{"formula": "NaIH6", "sg": "#166", "xc": "DFT-HSE06", "transverse speed of sound in a polycrystal [km/s]": 1.270, "elastic Debye temperature [K]": 159.9}
{"formula": "Al2B3N5", "sg": "Imm2", "case": "-2% biaxial strain in the (001) plane", "xc": "DFT-r2SCAN", "lattice constant a [Å]": 2.704, "lattice constant b [Å]": 13.45, "lattice constant c [Å]": 4.053, "density [g/cm³]": 3.525, "mean distance to the nearest neighbour [Å]": 1.624, "shortest distance from Al to its first shell of neighbours [Å]": 1.816}
{"formula": "LiInSe2 (LISe)", "sg": "#115", "xc": "PBEsol+SOC", "mean electron mass [electron masses]": 0.15}
{"formula": "ZnTiN2 (zinc titanium nitride)", "sg": "#122", "case": "sheared by +3.38% between the [001] and [100] axes", "xc": "DFT-r2SCAN", "mean distance to the nearest neighbour [Å]": 1.945, "shortest distance from Zn to its first shell of neighbours [Å]": 2.034, "longest distance from Zn to its first shell of neighbours [Å]": 2.050}
{"formula": "ordered WSe1.25Te0.75", "sg": "#156", "case": "[1-100] axis strained uniaxially by +3%", "xc": "DFT-HSE06", "calculated smallest direct gap [eV]": 0.663}
{"formula": "NbW2Si6", "sg": "#21", "xc": "PET-MAD-S 1.6 (machine-learned potential)", "lowest optical phonon at the zone centre (negative if imaginary) [cm⁻¹]": 157.4}
{"formula": "SnMgSe2", "sg": "P63mc", "case": "+1.6% uniaxial strain along [1-100], other dimensions held", "xc": "DFT-HSE06", "calculated band gap [eV]": 1.51}
{"formula": "In5SnBi2SbTe", "sg": "#1", "xc": "MACE-MPA-0+D3(BJ) (machine-learned potential)", "transverse speed of sound in a polycrystal [km/s]": 1.368, "elastic Debye temperature [K]": 138.6}
{"formula": "RuGe2", "sg": "C2/m", "xc": "DFT-r2SCAN", "lowest optical phonon at the zone centre (negative if imaginary) [cm⁻¹]": 123.4}
{"formula": "Y4ZnGe3", "sg": "#123", "xc": "rev-vdW-DF2", "density of states within about 0.2 eV of the Fermi level [states/eV per atom]": 0.766}
{"formula": "Sc5Te", "sg": "#123", "xc": "DFT-PBEsol", "Drude plasma energy (mean over directions) [eV]": 2.316, "Drude plasma energy (in the basal plane) [eV]": 2.345, "Drude plasma energy (along c) [eV]": 2.255, "resistivity times mean free path, ρλ (mean over directions) [10⁻¹⁶ Ω m²]": 17.04, "resistivity times mean free path, ρλ (in the basal plane) [10⁻¹⁶ Ω m²]": 15.43, "resistivity times mean free path, ρλ (along c) [10⁻¹⁶ Ω m²]": 21.51}
{"formula": "Zr3Mn3Co3SiGe2", "sg": "#44", "xc": "DFT-HSE06", "remark": "doubtful: it includes the strain energy of another functional's geometry", "energy of mixing from ZrMnCoGe and ZrMnCoSi in the F-43m structure [meV/atom]": 0.410}
{"formula": "anti-ThCr2Si2-type La2BiO2", "xc": "DFT-HSE06", "volume [Å³ per atom]": 23.6}
{"formula": "Ag2HgSiSe3Te", "sg": "#8", "case": "+1.5% biaxial strain parallel to (001)", "xc": "DFT-r2SCAN", "energy relative to the unstrained cell [meV/atom]": 1.555, "mean in-plane stress, positive in tension [GPa]": 0.601}
{"formula": "ordered AgGaS1.5Te0.5", "sg": "#5", "xc": "DFT-r2SCAN", "volume [Å³ per atom]": 23.5}
{"formula": "NbNi2", "sg": "#12", "xc": "DFT-PBEsol", "density of states within about 0.4 eV of the Fermi level [states/eV per atom]": 0.753, "highest zone-centre vibration of the computed cell [cm⁻¹]": 282.7}
{"formula": "Au2HgSiS3Se", "sg": "Cm", "xc": "DFT-r2SCAN", "volume [Å³ per atom]": 23.9}
{"formula": "trirutile-type magnesium tantalate", "case": "ε = +1.6% along [110], all other strain components zero", "xc": "DFT-HSE06", "lowest optical phonon at the zone centre (negative if imaginary) [cm⁻¹]": -31.16}
{"formula": "CsSrAs", "sg": "#129", "xc": "DFT-r2SCAN", "lowest optical phonon at the zone centre (negative if imaginary) [cm⁻¹]": 30.92}
{"formula": "Zn2CdGe3As6", "sg": "C2", "xc": "DFT-r2SCAN", "remark": "without LO-TO splitting", "top optical phonon [cm⁻¹]": 279}
{"formula": "La2SnN", "sg": "#166", "xc": "DFT-r2SCAN", "volume [Å³ per atom]": 25.3}
{"formula": "ZnIn2Se4 (zinc indium selenide)", "sg": "#160", "xc": "rVV10", "remark": "without LO-TO splitting", "top optical phonon [cm⁻¹]": 221}
{"formula": "Cs2Na2ZrS3Se", "sg": "#1", "xc": "AM05", "energy of formation [eV per atom]": -1.29}
{"formula": "Pb2AlNbO6", "sg": "#87", "xc": "DFT-PBEsol", "remark": "without LO-TO splitting", "top optical phonon [cm⁻¹]": 804}
{"formula": "HfTaSi2C4", "sg": "#156", "xc": "MS-PBEl", "volume [Å³ per atom]": 12.7}
{"formula": "Fr2NbSeCl5", "sg": "#107", "case": "[001] axis strained uniaxially by -1.5%", "xc": "DFT-PBEsol", "energy relative to the unstrained cell [meV/atom]": 0.224, "uniaxial stress, positive in tension [GPa]": -0.163}
{"formula": "Li5BiF8", "sg": "#12", "xc": "DFT-r2SCAN", "mean distance from the Li site to its 6 nearest neighbours [Å]": 2.218}
{"formula": "Ag2Ga2GeO6", "sg": "#12", "case": "at a pressure of 3 GPa", "xc": "AM05", "calculated band gap [eV]": 1.09}
{"formula": "CaZrPd2", "sg": "P4/mmm", "xc": "PET-OMat-S (machine-learned potential)", "remark": "without LO-TO splitting", "top optical phonon [cm⁻¹]": 193}
{"formula": "Lu3FeSb", "sg": "#221", "xc": "DFT-HSE06", "energy of formation [eV per atom]": 0.07}
{"formula": "TiIr", "sg": "P4/mmm", "xc": "MACE-MPA-0 (machine-learned potential)", "energy relative to the Cmmm structure [meV/atom]": 9.91}
{"formula": "TiZrW2N4", "sg": "Amm2", "xc": "PET-OMAD-S (machine-learned potential)", "energy of formation [eV per atom]": -1.15}